First-principles data

At the r2SCAN level, Sc7Al (space group Fm-3m) shows a heat of formation of -0.04 eV per atom.

At the r2SCAN level, AgTh2 (space group No. 140) shows a heat of formation of -0.06 eV per atom.

At the r2SCAN+rVV10 level, SrHoAgTe3 (space group P21/m) shows a heat of formation of -1.42 eV per atom.

According to r2SCAN+rVV10, CsIrHBr6 (space group P1) has a heat of formation of -0.64 eV per atom.

At the r2SCAN level, Pt12Rh3Ru (space group No. 123) shows a heat of formation of 0.00 eV per atom.

According to r2SCAN, Sc2PdIn (space group P4/mmm) has a heat of formation of -0.67 eV per atom.

At the r2SCAN+rVV10 level, C10H8Br2Cl2CuN2 (space group No. 14) shows a heat of formation of -0.10 eV per atom.

According to r2SCAN, AlAg6Mg (space group No. 187) has a heat of formation of -0.08 eV per atom.

At the r2SCAN level, Co2Y3Si4 (space group No. 12) shows a heat of formation of -0.75 eV per atom.

At the r2SCAN level, Pt5Mg2Si3 (space group No. 36) shows a heat of formation of -0.77 eV per atom.

According to r2SCAN+rVV10, NdPSe4 (space group No. 2) has a heat of formation of -1.00 eV per atom.

According to r2SCAN+rVV10, CaAuBr4 (space group P21/c) has a heat of formation of -1.17 eV per atom.

According to r2SCAN, K2SiTe3O12 (space group No. 166) has a heat of formation of -1.59 eV per atom.

According to r2SCAN, IrPdNa2F8 (space group No. 2) has a heat of formation of -2.08 eV per atom.

At the r2SCAN level, EuGa4 (space group I4/mmm) shows a heat of formation of -0.50 eV per atom.

At the r2SCAN level, LiCeCd6 (space group P4/mmm) shows a heat of formation of -0.23 eV per atom.

According to r2SCAN+rVV10, ScGdRb2S4 (space group No. 164) has a heat of formation of -2.06 eV per atom.

At the r2SCAN+rVV10 level, AgGaI4O12 (space group No. 2) shows a heat of formation of -0.60 eV per atom.

According to r2SCAN+U, MgFe3P4O14 (space group No. 14) has a heat of formation of -2.34 eV per atom.

At the r2SCAN level, Cu2Mg2La (space group No. 12) shows a heat of formation of -0.15 eV per atom.

At the r2SCAN level, ZnCo2Hf (space group No. 225) shows a heat of formation of -0.25 eV per atom.

At the r2SCAN level, Al2ZrMg (space group No. 123) shows a heat of formation of -0.40 eV per atom.

According to r2SCAN, Ag3P2O8 (space group No. 14) has a heat of formation of -1.37 eV per atom.

According to r2SCAN, GaNi2Hf2 (space group No. 127) has a heat of formation of -0.57 eV per atom.

At the r2SCAN+rVV10 level, Pa2K2S5 (space group No. 64) shows a heat of formation of -1.85 eV per atom.

According to r2SCAN+U+rVV10, RbCu2MnCl8 (space group P-1) has a heat of formation of -1.15 eV per atom.

At the r2SCAN level, Cm5Nb2O12 (space group No. 12) shows a heat of formation of -3.37 eV per atom.

At the r2SCAN level, TcK2N3 (space group No. 63) shows a heat of formation of -0.32 eV per atom.

According to r2SCAN+rVV10, ZnLuRbSe3 (space group No. 63) has a heat of formation of -1.60 eV per atom.

At the r2SCAN level, In4LaSr2Ba (space group No. 166) shows a heat of formation of -0.55 eV per atom.

At the r2SCAN level, PdBiS (space group No. 198) shows a heat of formation of -0.40 eV per atom.

At the r2SCAN+U level, Ca2Co2O5 (space group Ima2) shows a heat of formation of -2.12 eV per atom.